First-principles data

When Ge-alloyed polar Pca2₁ ZrO$_2$ with Ge on 9.38% of cation sites (stress-free, single Zr$_{29}$Ge$_3$O$_{64}$ special quasirandom structure, lowest-barrier path found without constraints for polarization reversal in 32 formula units) is calculated with r2SCAN+rVV10 (remark: not checked against measurements; the polar phase is strongly distorted; the path passes a structure below both polar states), the transition-state energy for polarization switching, relative to the initial polar state is 0.9 meV per formula unit.
When polar orthorhombic (Pca21) Hf0.5Zr0.5O2 with Al on 12.5% of the cation sites, Ti on 6.25% of the cation sites and compensating vacancies on 3.12% of the O sites (stress-free, one quasi-random Hf13Zr13Al4Ti2O62 cell, uniform polarization reversal with the polar and spacer layers swapping roles) is calculated with HSE06 on r2SCAN+rVV10 geometries (remark: not checked against measurements; a more distorted form of the stress-free polar phase is lower), the transition-state energy for polarization switching, relative to the initial polar state is 36.1 meV per formula unit.
We ran LDA on polar orthorhombic (Pca21) HfO2 with Sr on 3.12% of the cation sites and compensating vacancies on 1.56% of the O sites (stress-free, one quasi-random Hf31SrO63 cell, uniform polarization reversal with oxygen crossing the cation planes, through Pbcm) (remark: not checked against measurements) and found that its transition-state energy for polarization switching, relative to the initial polar state is 160.9 meV per formula unit, its ΔE between final and initial polarization states, E$_{final}$ − E$_{initial}$, with dopants kept on their original sites is -0.2 meV per formula unit and its half of the polarisation reversal 2P_s along the c-axis is 65.4 μC cm⁻².
We ran HSE06 on r2SCAN+rVV10 geometries on wurtzite AlN with Mg on 4.17% of the cation sites and Ti on 4.17% of the cation sites (stress-free, one quasi-random Al44Mg2Ti2N48 cell, uniform polarization reversal through the layered hexagonal structure) (remark: not checked against measurements) and found that its transition-state energy for polarization switching, relative to the initial polar state is 185.0 meV per formula unit.
When Gd-doped polar orthorhombic Hf$_{0.5}$Zr$_{0.5}$O$_2$ (Pca2₁) with Gd on 6.25% of cation sites and charge-compensating vacancies on 1.56% of O sites (ε = -3% (biaxial), (111) film, Hf$_{15}$Zr$_{15}$Gd$_2$O$_{63}$ SQS supercell, uniform P reversal along the tetragonal-mediated path) is calculated with LDA (remark: not checked against measurements), the transition-state energy for polarization switching, relative to the initial polar state is 34.9 meV per formula unit, the ΔE between final and initial polarization states, E$_{final}$ − E$_{initial}$, with dopants kept on their original sites is 25.1 meV per formula unit and the half of the polarisation reversal 2P_s along the c-axis is 53.5 μC cm⁻².
When gadolinium- and scandium-doped Pca2_1 ZrO$_2$ with the two dopants on 6.25% and 6.25% of the cation sites respectively and 3.12% of the O sites vacant for charge compensation (stress-free, single Zr$_{28}$Gd$_2$Sc$_2$O$_{62}$ special quasirandom structure, collective polarization reversal through the Pbcm intermediate with oxygen crossing the cation planes) is calculated with r²SCAN (remark: not checked against measurements; a more distorted form of the stress-free polar phase is lower), the transition-state energy for polarization switching, relative to the initial polar state is 146.9 meV per formula unit, the ΔE between final and initial polarization states, E$_{final}$ − E$_{initial}$, with dopants kept on their original sites is -1.5 meV per formula unit and the half of the polarisation reversal 2P_s along the c-axis is 70.7 μC cm⁻².
When gadolinium- and germanium-doped Pca2_1 Hf$_{0.5}$Zr$_{0.5}$O$_2$ with the two dopants on 6.25% and 3.12% of the cation sites respectively and 1.56% of the O sites vacant for charge compensation (stress-free, single Zr$_{15}$Hf$_{14}$Gd$_2$GeO$_{63}$ special quasirandom structure, lowest-barrier path found without constraints for polarization reversal in 32 formula units) is calculated with r²SCAN (remark: not checked against measurements), the transition-state energy for polarization switching, relative to the initial polar state is 28.8 meV per formula unit.
When polar orthorhombic (Pca21) ZrO2 with Y on 6.25% of the cation sites and compensating vacancies on 1.56% of the O sites ((001) film at +2% biaxial strain, one quasi-random Zr30Y2O63 cell, uniform polarization reversal with the polar and spacer layers swapping roles) is calculated with PBEsol (remark: not checked against measurements; the band's highest image may be no saddle), the transition-state energy for polarization switching, relative to the initial polar state is 12.8 meV per formula unit.
When wurtzite Al$_{0.75}$Sc$_{0.25}$N alloyed with Y at 8.33% of the cation sites (uniform switching path through layered-hexagonal, (0001) film, ε$_{biax}$ = +1%, one quasirandom Al$_{32}$Sc$_{12}$Y$_4$N$_{48}$ cell) is calculated with r2SCAN+rVV10 (remark: not checked against measurements), the transition-state energy for polarization switching, relative to the initial polar state is 214.0 meV per formula unit and the ΔE between final and initial polarization states, E$_{final}$ − E$_{initial}$, with dopants kept on their original sites is 14.1 meV per formula unit.
When wurtzite GaN alloyed with Y at 50% of the cation sites (stress-free, single Ga$_{24}$Y$_{24}$N$_{48}$ special quasirandom structure, lowest-barrier path found without constraints for polarization reversal in 48 formula units) is calculated with LDA (remark: not checked against measurements), the transition-state energy for polarization switching, relative to the initial polar state is 37.6 meV per formula unit.
We ran r2SCAN+rVV10 on wurtzite Al$_{0.75}$Sc$_{0.25}$N alloyed with Lu at 2.08% of the cation sites (no applied stress, one quasirandom Al$_{35}$Sc$_{12}$LuN$_{48}$ supercell, single-domain homogeneous reversal by way of the h-BN-type structure) (remark: not checked against measurements) and found that its transition-state energy for polarization switching, relative to the initial polar state is 118.6 meV per formula unit, its ΔE between final and initial polarization states, E$_{final}$ − E$_{initial}$, with dopants kept on their original sites is 7.6 meV per formula unit and its half of the polarisation reversal 2P_s along the c-axis is 116.1 μC cm⁻².
When wurtzite GaN alloyed with B at 16.7% of the cation sites (uniform switching path through layered-hexagonal, (0001) film, ε$_{biax}$ = -1%, one quasirandom Ga$_{40}$B$_8$N$_{48}$ cell) is calculated with LDA (remark: not checked against measurements), the transition-state energy for polarization switching, relative to the initial polar state is 462.3 meV per formula unit and the ΔE between final and initial polarization states, E$_{final}$ − E$_{initial}$, with dopants kept on their original sites is 3.3 meV per formula unit.
We ran r2SCAN+rVV10 on polar orthorhombic (Pca21) ZrO2 with Sb on 6.25% of the cation sites and compensating vacancies on 1.56% of the O sites (stress-free, one quasi-random Zr30Sb2O63 cell, uniform polarization reversal through the tetragonal structure) (remark: not checked against measurements) and found that its transition-state energy for polarization switching, relative to the initial polar state is 41.1 meV per formula unit, its ΔE between final and initial polarization states, E$_{final}$ − E$_{initial}$, with dopants kept on their original sites is 34.0 meV per formula unit and its half of the polarisation reversal 2P_s along the c-axis is 45.0 μC cm⁻².
We ran HSE06 on r2SCAN+rVV10 geometries on gadolinium- and cerium-doped Pca2_1 HfO$_2$ with the two dopants on 6.25% and 3.12% of the cation sites respectively and 1.56% of the O sites vacant for charge compensation (fully relaxed, one Hf$_{29}$Gd$_2$CeO$_{63}$ SQS, uniform switching through the tetragonal P4_2/nmc structure) (remark: not checked against measurements) and found that its transition-state energy for polarization switching, relative to the initial polar state is 59.5 meV per formula unit.
When wurtzite GaN alloyed with Y at 8.33% of the cation sites (uniform switching path through layered-hexagonal, (0001) film, ε$_{biax}$ = -2%, one quasirandom Ga$_{44}$Y$_4$N$_{48}$ cell) is calculated with PBEsol (remark: not checked against measurements), the transition-state energy for polarization switching, relative to the initial polar state is 560.9 meV per formula unit and the ΔE between final and initial polarization states, E$_{final}$ − E$_{initial}$, with dopants kept on their original sites is 0.3 meV per formula unit.
We ran HSE06 on r2SCAN+rVV10 geometries on Mg-doped polar orthorhombic Hf$_{0.5}$Zr$_{0.5}$O$_2$ (Pca2₁) with Mg on 3.12% of cation sites and charge-compensating vacancies on 1.56% of O sites ((001)-oriented film at -1% epitaxial strain, biaxial, one Zr$_{16}$Hf$_{15}$MgO$_{63}$ special quasirandom structure, uniform switching in which polar layers become spacers and vice versa) (remark: not checked against measurements) and found that its transition-state energy for polarization switching, relative to the initial polar state is 55.5 meV per formula unit.
When HfO$_2$ (polar orthorhombic, No. 29) doped with Lu and Ta on 6.25% and 6.25% of the cation sites respectively (at zero stress, one Hf$_{28}$Lu$_2$Ta$_2$O$_{64}$ SQS realization, spatially uniform switching, roles of polar and spacer layers exchanged) is calculated with r2SCAN+rVV10 (remark: not checked against measurements; another path to the same state is lower), the transition-state energy for polarization switching, relative to the initial polar state is 84.1 meV per formula unit.
When polar orthorhombic (Pca21) ZrO2 with Ba on 3.12% of the cation sites and compensating vacancies on 1.56% of the O sites ((111) film at -1% biaxial strain, one quasi-random Zr31BaO63 cell, uniform polarization reversal with oxygen crossing the cation planes, through Pbcm) is calculated with r²SCAN (remark: not checked against measurements), the transition-state energy for polarization switching, relative to the initial polar state is 130.1 meV per formula unit, the ΔE between final and initial polarization states, E$_{final}$ − E$_{initial}$, with dopants kept on their original sites is -2.2 meV per formula unit and the half of the polarisation reversal 2P_s along the c-axis is 63.4 μC cm⁻².
We ran r²SCAN on polar orthorhombic (Pca21) ZrO2 with Ce on 6.25% of the cation sites ((111) film at 0% biaxial strain, one quasi-random Zr30Ce2O64 cell, uniform polarization reversal with oxygen crossing the cation planes, through Pbcm) (remark: not checked against measurements) and found that its transition-state energy for polarization switching, relative to the initial polar state is 144.8 meV per formula unit, its ΔE between final and initial polarization states, E$_{final}$ − E$_{initial}$, with dopants kept on their original sites is -0.1 meV per formula unit and its half of the polarisation reversal 2P_s along the c-axis is 69.7 μC cm⁻².
When wurtzite Al$_{0.67}$Sc$_{0.33}$N alloyed with Gd at 4.17% of the cation sites (stress-free, single Al$_{30}$Sc$_{16}$Gd$_2$N$_{48}$ special quasirandom structure, lowest-barrier path found without constraints for polarization reversal in 48 formula units) is calculated with r²SCAN (remark: not checked against measurements), the transition-state energy for polarization switching, relative to the initial polar state is 61.9 meV per formula unit.
We ran HSE06 on r2SCAN+rVV10 geometries on Ca-doped polar orthorhombic ZrO$_2$ (Pca2₁) with Ca on 3.12% of cation sites and charge-compensating vacancies on 1.56% of O sites (stress-free, single Zr$_{31}$CaO$_{63}$ special quasirandom structure, lowest-barrier path found without constraints for polarization reversal in 32 formula units) (remark: not checked against measurements) and found that its transition-state energy for polarization switching, relative to the initial polar state is 26.7 meV per formula unit.
When ZrO$_2$ (polar orthorhombic, No. 29) doped with In and Nb on 6.25% and 6.25% of the cation sites respectively (fully relaxed, one Zr$_{28}$In$_2$Nb$_2$O$_{64}$ SQS, uniform switching through the tetragonal P4_2/nmc structure) is calculated with PBEsol (remark: not checked against measurements), the transition-state energy for polarization switching, relative to the initial polar state is 37.5 meV per formula unit, the ΔE between final and initial polarization states, E$_{final}$ − E$_{initial}$, with dopants kept on their original sites is -0.8 meV per formula unit and the half of the polarisation reversal 2P_s along the c-axis is 54.2 μC cm⁻².
When hexagonal wurtzite Zn$_{0.67}$Mg$_{0.33}$O with 2.08% oxygen deficiency in the form of uncompensated vacancies (stress-free, single Zn$_{32}$Mg$_{16}$O$_{47}$ special quasirandom structure, lowest-barrier path found without constraints for polarization reversal in 48 formula units) is calculated with r2SCAN+rVV10 (remark: not checked against measurements; its saddle is one of uniform reversal), the transition-state energy for polarization switching, relative to the initial polar state is 51.9 meV per formula unit.
When wurtzite Ga0.75Sc0.25N with In on 8.33% of the cation sites (stress-free, one quasi-random Ga32Sc12In4N48 cell, uniform polarization reversal through the layered hexagonal structure) is calculated with r2SCAN+rVV10 (remark: not checked against measurements), the transition-state energy for polarization switching, relative to the initial polar state is 259.6 meV per formula unit, the ΔE between final and initial polarization states, E$_{final}$ − E$_{initial}$, with dopants kept on their original sites is 6.2 meV per formula unit and the half of the polarisation reversal 2P_s along the c-axis is 119.5 μC cm⁻².
We ran r2SCAN+rVV10 on polar orthorhombic (Pca21) Hf0.5Zr0.5O2 with B on 12.5% of the cation sites and compensating vacancies on 3.12% of the O sites (stress-free, one quasi-random Hf14Zr14B4O62 cell, lowest unconstrained path found for polarization reversal in 32 formula units) (remark: not checked against measurements) and found that its transition-state energy for polarization switching, relative to the initial polar state is 64.7 meV per formula unit.
When La-doped polar orthorhombic Hf$_{0.5}$Zr$_{0.5}$O$_2$ (Pca2₁) with La on 6.25% of cation sites and charge-compensating vacancies on 1.56% of O sites (ε = -1% (biaxial), (111) film, Hf$_{15}$Zr$_{15}$La$_2$O$_{63}$ SQS supercell, uniform P reversal along the tetragonal-mediated path) is calculated with r2SCAN+rVV10 (remark: not checked against measurements; the tetragonal structure is distorted), the transition-state energy for polarization switching, relative to the initial polar state is 67.7 meV per formula unit, the ΔE between final and initial polarization states, E$_{final}$ − E$_{initial}$, with dopants kept on their original sites is 49.6 meV per formula unit, the half of the polarisation reversal 2P_s along the c-axis is 48.7 μC cm⁻² and the spontaneous polarization along the film normal is 28.6 μC cm⁻².
When polar o-phase ZrO$_2$:Ge (12.5% of cations) with the Ge atoms clustered on neighbouring sites (homogeneous switching, Pca2_1 → Pbcm → Pca2_1 with O crossing the cation planes, stress-free Zr$_{28}$Ge$_4$O$_{64}$ cell) is calculated with r²SCAN (remark: not checked against measurements), the transition-state energy for polarization switching, relative to the initial polar state is 186.9 meV per formula unit, the ΔE between final and initial polarization states, E$_{final}$ − E$_{initial}$, with dopants kept on their original sites is 0.0 meV per formula unit and the half of the polarisation reversal 2P_s along the c-axis is 85.4 μC cm⁻².
When Ca-doped polar orthorhombic ZrO$_2$ (Pca2₁) with Ca on 3.12% of cation sites and charge-compensating vacancies on 1.56% of O sites ((111)-oriented film at -1% epitaxial strain, biaxial, one Zr$_{31}$CaO$_{63}$ special quasirandom structure, uniform switching in which polar layers become spacers and vice versa) is calculated with PBEsol (remark: not checked against measurements), the transition-state energy for polarization switching, relative to the initial polar state is 41.9 meV per formula unit, the ΔE between final and initial polarization states, E$_{final}$ − E$_{initial}$, with dopants kept on their original sites is 23.1 meV per formula unit and the half of the polarisation reversal 2P_s along the c-axis is 51.3 μC cm⁻².
When wurtzite AlN alloyed with Sc at 50% of the cation sites (uniform switching path through layered-hexagonal, (0001) film, ε$_{biax}$ = +1%, one quasirandom Al$_{24}$Sc$_{24}$N$_{48}$ cell) is calculated with r2SCAN+rVV10 (remark: not checked against measurements), the transition-state energy for polarization switching, relative to the initial polar state is 40.7 meV per formula unit and the ΔE between final and initial polarization states, E$_{final}$ − E$_{initial}$, with dopants kept on their original sites is 1.4 meV per formula unit.
When wurtzite AlN with Y on 16.7% of the cation sites ((0001) film at +1% biaxial strain, one quasi-random Al40Y8N48 cell, uniform polarization reversal through the layered hexagonal structure) is calculated with PBEsol (remark: not checked against measurements), the transition-state energy for polarization switching, relative to the initial polar state is 292.7 meV per formula unit and the ΔE between final and initial polarization states, E$_{final}$ − E$_{initial}$, with dopants kept on their original sites is 3.5 meV per formula unit.
We ran HSE06 on r2SCAN+rVV10 geometries on aluminum- and scandium-doped Pca2_1 ZrO$_2$ with the two dopants on 3.12% and 3.12% of the cation sites respectively and 1.56% of the O sites vacant for charge compensation (at zero stress, one Zr$_{30}$AlScO$_{63}$ SQS realization, spatially uniform switching, roles of polar and spacer layers exchanged) (remark: not checked against measurements) and found that its transition-state energy for polarization switching, relative to the initial polar state is 35.1 meV per formula unit.
We ran HSE06 on r2SCAN+rVV10 geometries on polar orthorhombic (Pca21) HfO$_2$ with 50% Zr on the cation sites, the dopants filling adjacent cation planes in turn, normal to the a axis (homogeneous switching, Pca2_1 → Pbcm → Pca2_1 with O crossing the cation planes, stress-free Hf$_{16}$Zr$_{16}$O$_{64}$ cell) (remark: not checked against measurements) and found that its transition-state energy for polarization switching, relative to the initial polar state is 181.8 meV per formula unit.